Computed values

NbOI₂ [No. 5], sheet, 2 monolayers
functional: r²SCAN+D3(BJ)
energy of cleavage: 0.3 J/m2

ordered W₀.₅Mo₀.₅S₂ [No. 8], sheet, 2 monolayers
functional: PBE+D3(BJ)
energy of cleavage: 0.6 J/m2